Simulation summary

[r²SCAN+rVV10] VTc(100) on an AgAlS₂(101) substrate (remark: this method failed a lab check: work of separation): work of separation = 2.73 J/m²
[r²SCAN+rVV10] PdSb₂(100) on a ZnF₂(110) substrate (remark: this method failed a lab check: work of separation): work of separation = 0.603 J/m²
[r²SCAN+rVV10] BAs(110) on a GdScO₃(001) substrate: work of separation = 2.16 J/m², shortest distance across = 1.43 Å, interface dipole = 3.38 eV
[r²SCAN+rVV10] cubic ZnS(110) on a Ho₂O₃(110) substrate: work of separation = 1.49 J/m², shortest distance across = 1.94 Å, interface dipole = 2.64 eV
[r²SCAN+rVV10] Bi₂OS₂(001) on an Al₄C₃(0001) substrate: work of separation = 0.545 J/m², shortest distance across = 2.66 Å, interface dipole = 0.0716 eV
[r²SCAN+rVV10] Pd(001)/baddeleyite-structured HfO₂(−111) (remark: this method failed a lab check: a work of adhesion's change between two substrates): work of separation = 1.36 J/m², work of adhesion (at most twice the metal's surface energy) = 1.36 J/m², contact angle = 110 degrees
[r²SCAN+rVV10] Pnma SrCaSn(100) on Ibam Ba2ZnSb2(010): work of separation = 0.877 J/m², shortest distance across = 3.17 Å, interface dipole = -0.298 eV
[r²SCAN+rVV10] Ca₃Ti₂O₇(100) on a Cu₂ZnSnS₄(001) substrate, fit 3: work of separation = 1.24 J/m², shortest distance across = 1.97 Å, interface dipole = -1.63 eV
[r²SCAN+rVV10] V₂AlC(0001) on a zinc-blende BN(110) substrate (remark: this method failed a lab check: work of separation): work of separation = 3.80 J/m²
[r²SCAN+rVV10] Co₂MnGa(110) on a Fe₃Al(110) substrate: work of separation = 4.76 J/m², shortest distance across = 2.41 Å, contact potential = -0.0856 eV
[r²SCAN+rVV10] Ba₂CaWO₆(110) on a PbS(100) substrate: work of separation = 1.06 J/m², shortest distance across = 2.33 Å, interface dipole = -2.12 eV
[r²SCAN+rVV10] PbS(110) on a B₂O₃(01-11) substrate: work of separation = 0.324 J/m², shortest distance across = 2.08 Å, interface dipole = -0.583 eV
[r²SCAN+rVV10] Cu(001) on ZrN(001) (rock salt structure): work of separation = 2.37 J/m², work of adhesion (at most twice the metal's surface energy) = 2.37 J/m², contact angle = 80.0 degrees, spacing = 2.34 Å
[r²SCAN+rVV10] NdGaO₃(001) on a CuGaSe₂(110) substrate: work of separation = 1.29 J/m², shortest distance across = 1.90 Å, interface dipole = -1.07 eV
[r²SCAN+rVV10] YB₂(10-10) on a HfC(100) substrate, fit 2: work of separation = 4.79 J/m², shortest distance across = 1.54 Å, contact potential = 0.701 eV
[r²SCAN+rVV10] Nb₅B₆(010) on a Nb₃B₄(001) substrate: work of separation = 7.26 J/m², shortest distance across = 2.58 Å, contact potential = 0.00569 eV
[r²SCAN+rVV10] Li(110) on a TaSb₂(20-1) substrate: work of separation = 1.86 J/m², shortest distance across = 2.66 Å, contact potential = -1.68 eV
[r²SCAN+rVV10] Fm-3m Al(110) on I4/mcm Cr5B3(101): work of separation = 3.83 J/m², shortest distance across = 2.16 Å, contact potential = -0.712 eV
[r²SCAN+rVV10] Nb(100) on a ZnP₂(001) substrate (remark: this method failed a lab check: work of separation): work of separation = 3.14 J/m²
[r²SCAN+rVV10] NdSF(001) on a Si(110) substrate, fit 3: work of separation = 1.10 J/m², shortest distance across = 2.22 Å, interface dipole = -0.707 eV
[r²SCAN+rVV10] HfSiS(001) on a Cu(100) substrate: work of separation = 1.48 J/m², shortest distance across = 2.35 Å, contact potential = 0.113 eV
[r²SCAN+rVV10] Au(111) on SrMoO4(112) (scheelite structure) (remark: this method failed a lab check: a work of adhesion's change between two substrates): work of separation = 0.530 J/m², work of adhesion (at most twice the metal's surface energy) = 0.535 J/m², contact angle = 124 degrees
[r²SCAN+rVV10] hexagonal CdS(11-20) on a BAs(110) substrate: work of separation = 0.657 J/m², shortest distance across = 1.87 Å, interface dipole = -0.355 eV
[r²SCAN+rVV10] P21/c La2SiO5(100) on I-42d CuInS2(101): work of separation = 0.827 J/m², shortest distance across = 2.06 Å, interface dipole = -1.44 eV
[r²SCAN+rVV10] body-centered cubic W(110) on an YPt₂(110) substrate: work of separation = 4.25 J/m², shortest distance across = 2.49 Å, contact potential = 0.619 eV
[r²SCAN+rVV10] NaF(100) on a RuSb₂(101) substrate: work of separation = 0.269 J/m², shortest distance across = 2.55 Å, interface dipole = -0.962 eV
[r²SCAN+rVV10] YPt₂(110) on an YAlO₃(001) substrate (remark: this method failed a lab check: work of separation): work of separation = 2.05 J/m²
[r²SCAN+rVV10] P2/c Lu2WO6(100) on Fd-3m Si(100), fit 2: work of separation = 1.63 J/m², shortest distance across = 1.66 Å, interface dipole = -1.19 eV
[r²SCAN+rVV10] BaMgF₄(010) on a BaZrO₃(100) substrate, fit 2: work of separation = 0.882 J/m², shortest distance across = 2.24 Å, interface dipole = 0.299 eV
[r²SCAN+rVV10] P63/mmc CrSb(10-11) on P63/mmc BN(0001) (remark: this method failed a lab check: work of separation): work of separation = 0.535 J/m²
[r²SCAN+rVV10] GaP(100) on an Ag₂ZnSnS₄(001) substrate: work of separation = 1.39 J/m², shortest distance across = 2.39 Å, interface dipole = 0.836 eV
[r²SCAN+rVV10] Bi₂SiO₅(100) on a ZnSe(110) substrate: work of separation = 0.981 J/m², shortest distance across = 1.94 Å, interface dipole = -0.564 eV